{"formula": "GaN", "case": "substitutional Cr on the Ga site, lowest-energy configuration for each charge state", "xc": "HSE06 hybrid DFT", "remark": "not checked against measurements", "lowest principal value of the elastic dipole (positive if it expands the crystal) (charge +1, Fermi level at the valence band top) [eV]": -3.0, "middle principal value of the elastic dipole (positive if it expands the crystal) (charge +1, Fermi level at the valence band top) [eV]": 0.2, "highest principal value of the elastic dipole (positive if it expands the crystal) (charge +1, Fermi level at the valence band top) [eV]": 0.2}